1. CH3CH(CH3)OH* → CH3CH(CH3)O* + H* on Cp-precovered Ru(0001) (1.9 Cp/nm²), supercell area of 1.59 nm²: RPBE//rev-vdW-DF2 (remark: any barrier to entering the layer is left out) ETS relative to the gas-phase reactant 0.97 eV
2. reaction MoO2(acac)2* → MoO2(CH3C(O)CC(CH3)O)(acac)* + H* on Mo(110) precovered with 24.0 B per nm², 1.75 nm² cell, acac: acetylacetonate: rev-vdW-DF2 (remark: this method missed its lab check on clean surfaces' barriers; the barrier may be too high, as the path starts above the reactants' lowest state; the search may have missed a lower arrangement of the layer) ETS relative to the gas-phase reactant -1.18 eV
3. chd* → cyclo[CH2CHCHCHCHCH]* + H* on Rh(111) at an Cl precoverage of 6.0 nm⁻², 1.01 nm² cell, chd: 1,3-cyclohexadiene: rev-vdW-DF2 (remark: this method missed its lab check on clean surfaces' barriers; the layer rearranges into a higher form than its reference, and a lower one may exist; any barrier to entering the layer is left out) ETS relative to the gas-phase reactant -0.97 eV
4. HCOOH* → HCOO* + H* on Ir(211) precovered with 9.1 CO/nm², supercell area of 1.09 nm²: optB88-vdW//rev-vdW-DF2 (remark: the same calculation in rev-vdW-DF2 missed its lab check on clean surfaces' barriers; any barrier to entering the layer is left out) ETS relative to the gas-phase reactant -0.18 eV